DFT results

HSE06 predicts that a Sn-on-Ti substitution in titanium disulfide (TiS2) (I41/amd, tetragonal) (1 in 8) has a calculated widest DOS gap near the Fermi level EF of 0.476 eV and a calculated ε(lowest unoccupied) − ε(highest occupied) of 0.476 eV. Experiment gives undoped TiS2 (CdI2 type, P-3m1) a band gap of 0.3 eV (single crystal).
r2SCAN+D3(BJ)-ATM predicts that CdTiTeO6 (P312, trigonal) has an electron band mass of 0.52 m_0.
HISS gives Ta6W5Mo (Immm) a calculated bandgap energy of 0.00 eV.
HSE06+D3 predicts that Al4InGaSe6 (Cm) has a mixing enthalpy with respect to Cm In5GaSe6 and Cm Al5GaSe6 of -2.509 meV/atom.
r²SCAN predicts that a neutral H interstitial in Ba3Nb4O12 (Im-3m) (38-atom cell, from the pure elements) (remark: doubtful) has a defect formation enthalpy ΔHf of 0.96 eV.
WC predicts that the (101) surface of Ti6CBi2 (I4/mmm, tetragonal) (14.5 Å film) (remark: doubtful: it includes the strain energy of another functional's geometry) has a surface energy of 1.34 J m-2.
r²SCAN gives FeCoNi4 (Pmm2, orthorhombic) a unit-cell parameter a of 2.468 angstrom, a unit-cell edge length b of 3.535 angstrom and a lattice parameter c of 7.406 angstrom.
LDA gives As substituting for Si (8-fold site) in Hf5Si4 (P63/mcm) (12.5% As) a mean density of states in a window of roughly ±0.4 eV centred on EF of 0.383 states/eV per atom.
HSE06 predicts that Sc4PtPd2Zn (C2/m, monoclinic) has a calculated bandgap energy of 0.00 eV.
GGA-PBEsol predicts that the (010) surface of Ca5ZnO6 (C2/m, monoclinic) (5.0 Å film) has a surface energy of 1.63 J m-2.
PET-OMat-S (machine-learned potential) gives Fe2NiAs (I-4, tetragonal) a bulk modulus B0 of 134 GPa.
HISS gives the (11-20) surface of corundum-type V2O3 (R-3c) (4.8 Å film) (remark: doubtful: it includes the strain energy of another functional's geometry) a surface energy of 1.82 J m-2.
r²SCAN predicts that a neutral missing Ta atom (site 2 of 2) in MgTa4Rh5 (P4/mmm, tetragonal) (40-atom cell, from the pure elements) has a defect formation enthalpy ΔHf of 1.84 eV.
HSE06 predicts that the (010) surface of TiCoNi2Al2 (Cmmm, orthorhombic) (18.6 Å film) (remark: doubtful: it includes the strain energy of another functional's geometry) has a surface energy of 1.43 J m-2.
GGA-PBEsol gives the (11-20) surface of Ru2Ni3Cu2 (R-3m) (6.5 Å film) a surface energy of 2.48 J m-2.
GGA-PBEsol predicts that CoPd3Se6 (R-3) has a volume per atom of 18.7 Å^3/atom.
PBEsol+DMFT predicts that the (110) surface of MnAu4Ag (P4/mmm, tetragonal) (9.5 Å film) (remark: not the ground state) has a maximum PM-phase persistent d-shell moment of 4.031 μB and a largest instantaneous d-shell magnetic moment of 4.095 μB.
GGA-PBEsol gives RhPd3 (I4/mmm, tetragonal) a mean density of states in a window of roughly ±0.4 eV centred on EF of 1.624 states/eV per atom, a spin polarisation near the Fermi level of -2.18 % and a largest local spin magnetic moment μ_spin of 0.430 μB.
r2SCAN+rVV10 gives a neutral missing Cl atom (2-fold site) in potassium magnesium chloride (KMgCl3) (P4/mbm, tetragonal) (40-atom cell) a net μ_spin per cell of 1 μB and a largest local spin magnetic moment μ_spin of 0.057 μB.
GGA-PBEsol gives InCu5Ga2 (I4/mmm, tetragonal) a ΔEf of 0.01 eV per atom.
rev-vdW-DF2 predicts that the (111) surface of Co3Ni (Pm-3m, cubic) (6.0 Å film) (remark: doubtful: it includes the strain energy of another functional's geometry) has a surface energy of 2.47 J m-2.
r²SCAN gives the (10-10) surface of Sc2Zn3Al (P63/mmc, hexagonal) (4.5 Å film) an electron work function of 3.62 eV.
GGA-PBEsol gives In4AlPSb4 (Imm2) a mean density of states in a window of roughly ±0.2 eV centred on EF of 0.015 states/eV per atom, a shear modulus (VRH average) of 23.71 GPa, a Young's modulus (Voigt–Reuss–Hill average) of 61.09 GPa, a νH of 0.288, an estimated Vickers hardness (empirical correlation) of 3.581 GPa and a polycrystalline longitudinal sound velocity of 3.865 km/s.
HSE06 predicts that a neutral missing Te atom in Pb3S2Te (P-1, triclinic) (24-atom cell) has a calculated widest DOS gap near the Fermi level EF of 0.757 eV and a calculated ε(lowest unoccupied) − ε(highest occupied) of 0.757 eV.
M06-SX predicts that a neutral missing Bi atom (site 4 of 4) in GeBi4S7 (Cm, monoclinic) (36-atom cell) (remark: doubtful) has a calculated widest DOS gap near the Fermi level EF of 0.999 eV.
r²SCAN gives a N-on-Se substitution in Zr3Zn4Se (I4/mcm, tetragonal) (1 in 4) a substitutional energy of 0.14 eV.
HSE06 gives a neutral P vacancy (site 1 of 2) in In7P2Sb5 (P1) (28-atom cell) a calculated ε(lowest unoccupied) − ε(highest occupied) of 0.000 eV.
GGA-PBEsol predicts that Sr6ZrO8 (Fm-3m, cubic) has a static k value of 14.8.
vdW-DF-cx gives V2PdAgS4 (P-3m1, trigonal) a mean density of states in a window of roughly ±0.4 eV centred on EF of 0.444 states/eV per atom.
r²SCAN predicts that the (11-20) surface of Nb2CN (P-6m2, hexagonal) (6.0 Å film) has a calculated bandgap energy of 0.00 eV.
GGA-PBEsol predicts that Pt2Ni2GeTi (P4mm, tetragonal) has a volume per atom of 13.8 Å^3/atom.
r²SCAN predicts that the (100) surface of NaLiTe (P4/nmm, tetragonal) (11.2 Å film) has a valence band maximum below the vacuum level of 4.82 eV.